Within r²SCAN, an O atom (bonded to 1 In, 1 Ga and 1 Zn; 3.73 Å from the defect) at an O vacancy holding one H (charge -1; as H on metal; the missing O was bonded to 2 In, 1 Ga and 1 Zn; nearest metals In at 1.7 Å, Zn at 2.2 Å, Ga at 2.3 Å, In at 3.1 Å and Ga at 3.4 Å) in amorphous In-Ga-Zn oxide (In:Ga:Zn = 2:3:1) (remark: not checked against measurements; a learned potential made the glass; it may ionize in a larger cell; metals trap two of the electrons, and in HSE06 such forms are almost never as stable as charge +1; without the cell's charged background, about 0.2 eV higher per unit of positive charge; with the core hole its sign may differ) is found to have an initial-state O 1s binding-energy shift (relative to its element's mean in the defect-free film) of -0.15 eV and an initial-state O 1s binding-energy shift (relative to the same atom without the defect) of 0.26 eV.